Formula & Space group & Method & Rigidity modulus [GPa] & Modulus of elasticity [GPa] \\
\hline
IrGe & Pnma & r2SCAN+rVV10 & 71 & 189 \\
La$_{2}$Pt$_{4}$Cu$_{3}$ & Cmce & DFT (r2SCAN) & 37 & 102 \\
Na$_{2}$AuZn & C2/m & DFT (r2SCAN) & 14 & 37 \\
LaCoNiAs2 & P4/nmm & DFT (r2SCAN) & 64 & 166 \\
barite-type barium selenate & - & r2SCAN+rVV10 & 20 & 53 \\
MgZr$_{8}$ & Cmcm & DFT (r2SCAN) & 41 & 107 \\
Rb$_{3}$Ag$_{2}$F$_{6}$ & I4/mmm & DFT (r2SCAN) & 16 & 43 \\
PdCu$_{5}$Al$_{2}$ & P4/mmm & DFT (r2SCAN) & 48 & 132 \\
Hf$_{2}$AlSi & Amm2 & DFT (r2SCAN) & 79 & 200 \\
rhombohedral La₃ErO₆ (lanthanum erbium oxide) & R-3, rhombohedral & DFT (r2SCAN) & 46 & 124 \\
NaRhTe$_{2}$ & P$\bar{3}$m1 & r2SCAN+rVV10 & 28 & 72 \\
Nb$_{2}$Te$_{4}$O$_{13}$ & Pc & DFT (r2SCAN) & 30 & 74 \\
Hf$_{3}$Ti$_{2}$Al$_{3}$ & R$\bar{3}$m & DFT (r2SCAN) & 47 & 123 \\
double perovskite strontium yttrium tantalate & - & r2SCAN+rVV10 & 81 & 206 \\
FeIr$_{5}$ & C2/m & DFT (r2SCAN) & 189 & 476 \\
ordered ZnTe$_{0.8}$S$_{0.2}$ & I$\bar{4}$ & DFT (r2SCAN) & 27 & 70 \\